Computed values

compound; functional; closest Rh contact distance at the base of the step [Å]; atoms-in-molecules (Bader) charge at the step foot [e]; magnitude of the Hirshfeld-partitioned spin moment at the step foot [Bohr magnetons]
Fe monomer at a close-packed step on Rh(100); PBEsol; 2.42; 0.52; 3.24